Computed values

1. Sc3InN4 [P4/mmm]: HSE06 calculated minimum direct band gap 1.341 eV